Calculated properties

reaction TaH2Cp2* → TaH2(Cp)* + (Cp)* on N-terminated ε-TaN(10-11) by harmonic transition-state theory on rev-vdW-DF2 (remark: this method missed its lab check on barriers; an adsorbate's ring lies on the surface, and has nearly left its metal) => log10 of the rate constant of the forward reaction in s⁻¹ at 200 °C 8.8, log10 of the rate constant of the forward reaction in s⁻¹ at 300 °C 9.6, log10 of the rate constant of the forward reaction in s⁻¹ at 400 °C 10.2
Co diffusing along the (11$\bar{2}$1)[1$\bar{1}$00] STGB of hcp Ru by RPBE (remark: the same calculation in r2SCAN missed its lab check) => ΔE$_{sub}$ of Co relative to the most stable Co state there 0.00 eV, energy of the Co–vacancy complex on Ru sites above the most stable Co configuration there 1.76 eV
N$_2$O* → NO* + N* on ethylbenzene-precovered Mo(110) (1.7 molecules/nm²), 1.75 nm² cell, PhEt: ethylbenzene by rev-vdW-DF2 (remark: not checked against measurements; it may split as it lands; the search may have missed a lower arrangement of the layer) => reaction energy relative to isolated adsorbed species, without coadsorbate interactions -2.14 eV
substrate-free film of 8 cation planes cut parallel to (100) from a halite-type ZnO crystal (Fm-3m), 2 adsorbed HF per face in a 2×2 cell (36 Å²) by one-shot HSE06 on r2SCAN+rVV10 orbitals and geometries (remark: not checked against measurements) => surface energy (mean of both faces, relative to the crystal and free HF at 0 K) -0.6 J/m², 0 K formation energy E$_{form}$ relative to wurtzite bulk (P63mc) and HF(g) 177.4 meV per cation, ΔE of the parent bulk phase versus wurtzite (P63mc) 256.7 meV per cation, mean HF uptake energy per molecule, relative to the adsorbate-free film (negative if downhill) -1.377 eV
amorphous Ga-Zn oxide (Ga:Zn = 1:1), O atom (bonded to 2 Ga and 2 Zn; 3.34 Å from the defect) at an O vacancy (charge 0; the missing O was bonded to 2 Ga and 1 Zn; nearest metals Zn at 1.5 Å, Ga at 1.6 Å, Ga at 2.5 Å, Zn at 3.0 Å and Ga at 3.3 Å) by HSE06 on r2SCAN geometries (remark: such values missed their lab check; a learned potential made the glass; the sign means little, as η is near 1) => ¹⁷O QCC (C_Q) 2.67 MHz
N vacancy near the interface of pseudomorphic Al$_{0.25}$Ga$_{0.75}$N on GaN(0001), 1.0 Å into the Al0.25Ga0.75N from interface 1, the Ga face, (0001), of GaN against Al0.25Ga0.75N by HISS (remark: one site in one model; a metastable level in HSE06; the same calculation in HSE06 missed its lab check) => E(+3/+2) − E$_V$, with E$_V$ of GaN 0.94 eV, E(+2/+1) − E$_V$, with E$_V$ of GaN 0.87 eV
heavily F-doped GaN (P6₃mc) at a doping level of 6.1×10²⁰ cm⁻³ (1.39% of N replaced), neutral dopant superlattice, lattice fixed at the undoped r2SCAN value, C$_s$ site, without SOC by TASK on r2SCAN geometries (remark: not checked against measurements; another form is close in energy, and other methods may prefer it) => relative conduction band velocity at E$_F$ assuming one electron per dopant (doped over undoped, with the dopant-array band-folding correction) 0.91, unfolded CB spectral weight at E$_F$ assuming 1 e⁻ per dopant 89 %, fraction of conduction-band weight on fluorine at the level one electron per dopant would fill to 0.4 %, fraction of the conduction band on the replaced host atom prior to doping, at the filling level for one electron per dopant 0.9 %
α-aluminium oxide in R$\bar{3}$c, Cl$_{O}$, charge state +1, C2 symmetry by PBEsol at r2SCAN's lattice => average distance between the defect Cl atom and 2 neighboring Al atoms 2.126 Å
H-Ge(110) with one Ge-H bond on each topmost Ge atom, recoil ejection of H from the surface, topmost H, bonded to 1 surface Ge atom, initial velocity along the outward normal, 1.36 nm² supercell, T = 0 K by r²SCAN (remark: this method missed its lab check on differences between elements' cohesive energies) => rigid dissociation energy for loss of neutral H (no atoms relaxed) 3.15 eV
cubic boron nitride in F$\bar{4}$3m, Be$_{B}$–C$_{N}$ complex, charge -1, spin 1/2, about C3v symmetry, nucleus: B with 4 N at 1.56 to 1.57 Å, 2.85 Å from the atom with the most spin, mean of 3 alike by HSE => ¹¹B quadrupolar coupling constant C$_Q$ -0.11 MHz, site spin magnetisation (Voronoi-cell integration) -0.001 electrons, spin-up minus spin-down p occupation in the atom's PAW sphere -0.001 electrons
uncovered (110) face of tantalum, surface Ta atom (bonded to H and 10 Ta, and to Si of the adsorbate; 0.1 Å above the adsorbate-free surface's top heavy atom) beside the adsorbed product of the step SiH2Cl* → SiH2* + Cl* (earlier: SiH2Cl2 dissociates at its bond to Cl), coverage 0.81 × 10¹⁴ cm⁻² by r2SCAN on r2SCAN+rVV10 geometries (remark: the product may have lower forms) => net Bader charge of the tantalum atom in the ground state 0.30 e, Bader charge of Ta with the core hole (hole charge included) -0.47 e
amorphous ternary oxide containing gallium and zinc in a mole ratio of 1 to 5, Ga atom (bonded to 5 O at 1.87 to 2.30 Å), quenched structure 7, no defects by HSE06 on r2SCAN geometries (remark: such values missed their lab check; a learned potential made the glass; the sign means little, as η is near 1) => C_Q(⁷¹Ga) -15.4 MHz
Si$_{0.5}$Ge$_{0.5}$(100) slab with one Si-bound OH and one Ge-bound H per dimer, alternating between the two sides of the row, surface Ge atom (bonded to H, Si and Ge, and to N of the adsorbate; 1.6 Å below the adsorbate-free surface's top heavy atom) beside reacted NF3 (split into F2N (on Ge) and F (on Si)), coverage 0.82 × 10¹⁴ cm⁻² by HSE06 ΔSCF on r2SCAN+rVV10 geometries (remark: one random arrangement of the alloy; a 3p hole stands in for the 3d one; other products may be lower) => BE(Ge 3d5/2) relative to E$_{vac}$ of the surface prior to adsorption (single-line experimental calibration) 34.27 eV, E$_B$(Ge 3d5/2) − E$_B$(substrate Ge 3d5/2) 0.85 eV
fluorine-doped TiO$_2$ in the anatase (I41/amd) structure (F on 3.12% of O sites, 1.8×10²¹ F atoms per cm³), periodic charge-neutral doping, pristine r2SCAN lattice constants, SOC not included by r²SCAN (remark: not checked against measurements) => valence band edge shift due to doping (lowest split component) -0.134 eV, spectral weight of the lowest sublevel of the split valence band edge 22 %, change in energy with doping of the next-to-lowest level arising from valence band edge splitting -0.061 eV, share of the valence-band-edge spectral weight in the second-lowest split level 67 %
(111) surface of silicon with every outermost atom terminated by a single hydrogen atom, etch step (*Si)Ge(OH)3 + H(g) → *Si• + GeH(OH)3(g) (H• breaking the last Ge-Si back bond, from the Ge side), lateral cell size: 1.15 nm² by HSE06-D3(BJ)//r2SCAN+rVV10 (remark: its k-points omit Γ, so the gap may be too wide) => calculated HOMO–LUMO gap of the thin slab before the step, including surface states 1.85 eV, highest occupied level of the slab relative to the vacuum level before reaction -5.44 eV, LUMO level of the slab before the etch step (E$_{vac}$ = 0) -3.59 eV, calculated band gap E$_g$ of the thin slab after reaction (surface states included, any gas-phase product removed) 1.50 eV, top of the slab's occupied states relative to vacuum at the end of the step, with any evolved gas removed -5.30 eV, lowest unoccupied eigenvalue of the reacted slab, referenced to the vacuum level, with no gas-phase products present -3.80 eV
H_i in a-In-Ga-Zn-O (In:Ga:Zn = 4:1:1), E$_F$ at CBM, ½H$_2$ as reference state, 174-atom structure no. 7 by HSE06 (relaxed in HSE06) (remark: a learned potential made the glass; the activation energy is too high, to judge by measurements; corrected for the glass's own relaxation) => formation plus migration energy for long-range diffusion, from the lowest-energy site, charge state +1 -0.27 eV
m-hafnium dioxide, Al$_{Hf}$–Cu$_{i}$ complex, lowest-energy configuration for each charge state by HSE (remark: the supercell may bias an open shell's anisotropy; not checked against measurements) => minimum eigenvalue of the elastic dipole tensor P(q = +1), electron chemical potential at the VBM (positive for a defect that expands the host) -7.0 eV, intermediate principal component of the defect elastic dipole in charge state +1, Fermi energy at the valence-band maximum, positive for a defect that expands the host 2.9 eV, maximum principal elastic dipole, charge +1, E$_F$ − E$_{VBM}$ = 0 (positive for expansion) 4.4 eV
an extra Sc atom in fluorosilicate glass (SiOF) with 7% F, charge +1, mean over cells by PBEsol on r2SCAN geometries (remark: not checked against measurements; the glass is a bond-switching model; a lower path may be missing) => barrier to diffuse 10 Å from its lowest-energy site 2.57 eV
AB-type Ir-on-Ir(100) thermal ALD (A = Ir(acac)3, B = N$_2$H$_4$), doses: 10 Pa for 2 s then 100 Pa for 10 s, with 5 s purges, acac: acetylacetonate by a mean-field microkinetic model on rev-vdW-DF2 (worse than guessing on published processes) (remark: this model missed its lab check; the model has no sink for the precursor's carbon, so any that stays limits growth; saturation is unsure, as dense layers rebuild the surface; rests on which adsorbates are assumed to crowd each other; the precursor may go on decomposing, so the real window may end far lower; the film may be impure) => minimum temperature of the ALD window, scanned from 50 to 400 °C 350 °C
bare InAs(001)-β2(2×4), reaction H2(g) → H* + H* (dissociative adsorption) at the two atoms of one dimer (bare As and bare As), first-layer dimer, supercell area 2.96 nm² by r2SCAN+rVV10 => r(H-As) of the shorter of the two newly formed bonds in the final state 1.51 Å, H–As bond distance in the final state (FS) for the longer of the two new bonds 1.53 Å
gas-phase dissociative electron attachment e⁻ + NbF4(NHtBu) → NbF4 + NHtBu⁻ by PBE0-D3(BJ)//ωB97X-D3(BJ) (remark: not checked against measurements) => thermochemical threshold at 0 K 2.62 eV
4H-SiC in P63mc, C on Si's site next to P on Si's site, on the quasi-cubic site of Si and the quasi-cubic site of Si, net spin 0 μB at charge +1 and 1 μB at charge 0 by HISS (remark: one charge is never the lowest (negative U)) => mass-weighted displacement ΔQ between charge states +1 and 0 2.89 amu^½ Å, ΔR$_{max}$ between charge states +1 and 0 0.52 Å
bulk solid GaF$_3$ in R-3c, etch reaction GaF3(s) + 2 N2H4(g) → GaF3(N2H4)2(g) by HSE06-D3(BJ)//r2SCAN+rVV10 (remark: only r2SCAN+rVV10 has a lab check's verdict) => ΔE$_{overall}$ per atom removed -0.11 eV
cubic ordered Ga$_{0.75}$Al$_{0.25}$P in P$\bar{4}$3m, C$_{Ga}$, alloy with ordered site occupancies by r2SCAN with HSE06 band edges (remark: a charge may not be stable; this method missed its lab check on levels) => zero-phonon line energy E$_{ZPL}$ for capture of a hole by the defect with charge 0 1.39 eV, relaxation energy for hole capture in charge state 0 0.70 eV, average phonon energy for hole capture in charge state 0 23 meV, lower-bound estimate of the Huang–Rhys parameter S for hole trapping in charge state 0 30.5, classical activation barrier to radiationless hole capture at a centre of charge 0 0.17 eV, free-to-bound emission linewidth at 300 K (hole capture in charge state 0) 0.46 eV